Q: What does DFT-r2SCAN give for ordered Cd0.25Hg0.75S0.5Te0.5 (R3m) (ε_[1-100] = -2%, uniaxial)?
A: The average lateral strain is 0.726 %.

Task: estimate the BLYP result for TiFe3Tl2 (P4/mmm) (remark: doubtful).
Answer: density of states within about 0.2 eV of the Fermi energy 0.878 states/eV per atom, near-EF spin polarization -48.91 % and maximum local spin moment 2.472 Bohr magnetons

Q: What does rMGGAC give for cubic CaSiO3 perovskite (Pm-3m) (-4.5% uniaxial deformation along [001], cell otherwise fixed)?
A: The calculated smallest direct gap is 7.149 eV.

Task: estimate the DFT-PBEsol result for RhLi7 (Fm-3m).
Answer: formation energy per atom 0.01 eV atom⁻¹

Q: What does DFT (LDA) give for MgCo2Sn (P4/mmm)?
A: The volume is 13.2 Å³/atom.

Task: estimate the HSE03 result for Hf2Zr2Pt3Au (P1).
Answer: density of states within about 0.4 eV of the Fermi energy 0.691 states/eV per atom

Task: estimate the r2SCAN-L result for BaFeRhO6 (P312) (at p = 1.5 GPa) (remark: doubtful).
Answer: maximum local spin moment 2.041 Bohr magnetons

Q: What does DFT-PBEsol give for AuCd2InSe4 (I-42m) (remark: without LO-TO splitting)?
A: The highest Γ-point phonon frequency is 202 cm^-1.

Task: estimate the r2SCAN+SOC result for VMnIrRh (Pmmm) (biaxially strained by +4.5% in the (001) plane) (remark: doubtful).
Answer: density of states within about 0.2 eV of the Fermi energy 0.958 states/eV per atom, maximum local spin moment 3.281 Bohr magnetons and magnitude of the largest atomic orbital magnetic moment 0.030 Bohr magnetons

Q: What does DFT-r2SCAN give for CoCu3 (Cmmm) (remark: without LO-TO splitting)?
A: The highest Γ-point phonon frequency is 269 cm^-1.

Q: What does r2SCAN+rVV10 give for Hf4NbS8Te2 (P3m1)?
A: The lowest Γ-point phonon frequency excluding acoustic modes (imaginary reported as negative) is 12.99 cm^-1.

Task: estimate the DFT-PBEsol result for TiGeO4 (P-4m2).
Answer: calculated smallest direct gap 2.046 eV

Q: What does DFT-PBEsol give for AlB3P3As (Cm)?
A: The directional harmonic mean hole mass ⟨1/mh*⟩⁻¹ is 0.341 m_e.

Q: What does DFT-r2SCAN give for CsPbI3 (Cmcm) (biaxially strained by +1.6% in the (001) plane)?
A: The photon energy at which the absorption coefficient reaches 10 μm⁻¹ is 3.038 eV, the R at 589 nm is 16.64 %, the n at 589 nm is 2.378, the absorption index k at 589 nm is 0.000, the n at 193 nm is 1.802 and the absorption index k at 193 nm is 0.607.
In experiments on unstrained CsPbI3 (phase not stated), the refractive index is 2.46 (at 435 nm).

Task: estimate the HISS result for AgHF2 (P63/mmc) (biaxially strained by +2.4% in the (0001) plane).
Answer: volume 14.7 Å³/atom

Q: What does r2SCAN+D3(BJ) give for CaBi2S4 (R-3m)?
A: The formation energy per atom is -1.05 eV atom⁻¹.